Simulation summary

Within r2SCAN, AcRuAsH (P4/nmm) is found to have a volume-normalized absorption cross section of a small nanosphere in water (400–700 nm) of 15 μm²/μm³ and a volume-normalized absorption cross section of a small nanosphere in water (700–1350 nm) of 6.7 μm²/μm³.
KSr(CO₃)F (potassium strontium carbonate fluoride) (P6̄m2) was studied in r2SCAN, where its bulk modulus B equals 50 GPa.
sodium calcium scandium fluoride (NaCaScF₆) (P4₂nm) was studied in r2SCAN, where its average Bader volume of Na equals 8.2 Å^3, its average Bader volume of Ca equals 11.9 Å^3, its average Bader volume of Sc equals 8.2 Å^3 and its average Bader volume of F equals 16.9 Å^3.
La₉B₃C₆I₅ (Pmmn) was studied in r2SCAN, where its volume per atom equals 24.4 Å³ per atom.
Within HSE06, barium bismuth oxide (Ba₅Bi₂O₂) (P4/mmm) is found to have a computed electronic band gap of 0.71 eV.
Within r2SCAN, yttrium iridium germanide (Y₂Ir₃Ge) (P6₃/mmc) is found to have a shortest Ir–Ge bond length of 2.59 Å and a shortest Y–Ir bond length of 2.97 Å.
ScMgCo (Cmcm) was studied in r2SCAN, where its Vzz at the Sc nucleus equals 2.40 ×10²¹ V/m², its Sc quadrupolar asymmetry parameter ηQ equals 0.46, its absolute value of eQV_zz/h at the scandium nucleus equals 12.8 MHz, its position of the highest-frequency peak in the scandium NQR spectrum equals 2.68 MHz, its Vzz at the Mg nucleus equals -1.32 ×10²¹ V/m² and its Mg quadrupolar asymmetry parameter ηQ equals 0.16.
Within r2SCAN shifted to the HSE06 gap, ScTaO4 (C2/c) is found to have an E_onset (direct absorption, α = 1/μm) of 5.75 eV, a computed excess of the optical onset over the energy gap of 0.31 eV, an E_onset (direct absorption, α = 10/μm) of 5.94 eV, a 589 nm absorption coefficient due to k-conserving transitions of 0.00 per μm and a maximum theoretical PV efficiency for a 0.5-micrometer-thick absorber (direct absorption only) of 0.0 %.
Within r2SCAN, intermetallic Co₄ZnGa₅ (P4/mmm) is found to have a volume dependence of the magnetic moment, ∂ln m/∂ln V of 1.64 and an incompressibility K of 146 GPa.
thallium uranium bromide (Tl₃UBr₆) (P2₁/c) was studied in r2SCAN+U, where its shortest U–Br bond length equals 2.92 Å and its shortest Tl–Br bond length equals 3.27 Å.
Within r2SCAN, intermetallic Ta₈Pt (Fmmm) is found to have a mean Bader charge on tantalum atoms of 0.23 e and a mean Bader charge on platinum atoms of -1.82 e.
K8Bi2Te (Immm) was studied in r2SCAN+rVV10, where its energy above hull (E_hull) equals 7 meV/atom, its cohesive energy (E_coh) equals 2.05 eV per atom, its ρ equals 3.19 g/cm^3 and its formation energy per atom including spin-orbit coupling equals -0.680 eV per atom.
Within r2SCAN+rVV10, Na₂ZrCl₆ (sodium hexachlorozirconate) (R3̄) is found to have an electron eff. mass (ab plane) of 4.8 mₑ and an electron effective mass me* along the c direction of 32 mₑ.
YO (yttrium monoxide) (Pmmn) was studied in r2SCAN, where its formation energy equals -3.13 eV per atom.
La8NTe3S3 (R-3m) was studied in r2SCAN+rVV10, where its shortest La–N bond length equals 2.63 Å, its shortest La–S bond length equals 2.88 Å and its shortest La–Te bond length equals 3.22 Å.
Within r2SCAN, NaEuP₄O₁₂ (P2₁/c) is found to have a mean Bader charge on sodium atoms of 0.91 e, a mean Bader charge on europium atoms of 2.31 e, a mean Bader charge on phosphorus atoms of 3.88 e and a mean Bader charge on oxygen atoms of -1.56 e.